Q: What does PBE+D3(BJ) give for an atomically thin sheet of indium monotelluride (InTe) (with the lattice vectors of InSe)?
A: The electron affinity is 3.7 eV.

Task: estimate the PBEsol result for an atomically thin sheet of TiSSe (with the lattice vectors of SnSSe).
Answer: electron affinity 5.5 eV

Q: What does PBEsol give for an atomically thin sheet of GaAsP2 (remark: doubtful)?
A: The electron affinity is 5.1 eV.

Task: estimate the PBEsol result for an atomically thin sheet of hafnium trisulfide (HfS3).
Answer: electron affinity 4.9 eV